First-principles data

Calculations on triclinic MnSbOF5 (space group P1, #1) with r2SCAN+U yield a maximum local magnetic moment of 4.09 μ_B, a magnetisation μ0M of 0.00 T and an energy advantage of parallel spin alignment over the best alternative arrangement of -7 meV per magnetic atom. With DFT (r2SCAN), we obtain for orthorhombic YbLuGa4 (space group Pmma, #51) a shear modulus G of 33 GPa and an elastic modulus of 85 GPa. Calculations on AcIr2Be2 (space group Fddd) with DFT (PBE) yield a calculated Eg of 0.00 eV. Calculations on monoclinic Zn2(OH)4·3H2O (space group C2, #5) with r2SCAN+rVV10 yield a magnetization M of 0.00 μ_B/atom.